Simulation summary

the (010) AgBaLaS3 surface (P2_1/m, #11) (t_film = 4.2 Å) was studied in GGA-PBEsol, where its E_surf equals 0.51 J m⁻².
Within GGA-PBEsol, Ti2TaNi (P4/mmm) (remark: doubtful: it relaxed to a cell whose proportions differ from the given one's by over 8%) is found to have a volume per atom of 15.1 A^3/atom.
Within r²SCAN, AlCu4In5Ni4 (Amm2, #38) is found to have a volume per atom of 14.6 A^3/atom.
the (110) PS3Tl surface (Immm, #71) (t_film = 15.4 Å) was studied in optB88-vdW (remark: doubtful: it includes the strain energy of another functional's geometry), where its E_surf equals 0.20 J m⁻².
The point defect Ga_Si (6-fold site) in Ni4Sc2Si4Zr (Immm, #71) (1 in every 16 substituted) was studied in r2SCAN+rVV10, where its substitutional energy equals 0.96 eV.
The point defect Se_S in a sheet of BiInS (1 in every 12 substituted) was studied in r²SCAN, where its IP equals 5.02 eV.
Within HSE, the neutral point defect Li_i in Li2MgO4Ti (I-4m2, #119) (40-atom host supercell) (remark: doubtful) is found to have a total spin moment ms of the cell of 0.500 μB and a highest spin magnetic moment among all atomic sites of 0.282 μB.
Within MS-PBEl, Ca2Cu3O5 (Cmmm) (remark: doubtful: it includes the strain energy of another functional's geometry) is found to have a heat of formation of -1.46 eV atom⁻¹.
Within rVV10, the point defect Cd_In in hexagonal InNi3 (1 in every 6 substituted) is found to have a density of electronic states g(E) within roughly 0.4 eV on either side of the Fermi level of 1.168 states/eV per atom, a near-EF spin polarization of -23.51 % and a highest spin magnetic moment among all atomic sites of 0.227 μB.
MnTe2 (Cmcm) was studied in DFT-LDA, where its density of electronic states g(E) within roughly 0.4 eV on either side of the Fermi level equals 0.373 states/eV per atom and its highest spin magnetic moment among all atomic sites equals 3.056 μB. In experiments on MnTe2 (cubic, Pa-3), the ordered moment is 5 μB (for Mn, 4.2 K).
Within PET-OMat-S (machine-learned potential), Ti4NiZn (P4/mmm) is found to have a bulk elastic modulus of 117 GPa.
Within r²SCAN, CsGaHg2Se4 (I222, #23) is found to have a heat of formation of -0.71 eV atom⁻¹.